DFT results

1. Sr2Pt3Al4Ge in #115, Ge-site Ga (Ga_{Ge}), 1-in-4 replacement: PBEsol (remark: doubtful) substitutional energy -0.01 eV
2. Ta2GaC MAX phase in #194, Ga-site Ge (Ge_{Ga}), 1-in-8 replacement: PET-OMat-S (machine-learned potential) substitutional energy 0.12 eV
3. Sc3ZnAl3Ge2 in #157, Ge-site Sn (Sn_{Ge}), 1-in-6 replacement: HSE06 substitutional energy 0.77 eV
4. Zr2TiNbN4 in P4mm, O substituting for N (next to 4 Nb, 1 Ti and 1 Zr), 1 in 16: SevenNet-l3i5 (machine-learned potential) substitutional energy -1.17 eV
5. MgCu2SiS4 in Pmn21, Mo substituting for Si, 1 in 4: HSE06 substitutional energy 1.62 eV
6. Ir5ZnAl4 in #123, Al-site Ge (Ge_{Al}) (8-fold site), 1-in-16 replacement: r2SCAN substitutional energy 2.59 eV
7. AgAsO3 in R-3, Li substituting for Ag, 1 in 8: HSE06 (remark: doubtful: it includes the strain energy of another functional's geometry) substitutional energy -3.45 eV
8. V2Ru3Zn in P4/mmm, Au substituting for Ru (next to 6 Ru and 8 V), 1 in 12: r²SCAN+SOC (remark: doubtful: it includes the strain energy of another functional's geometry) substitutional energy 1.23 eV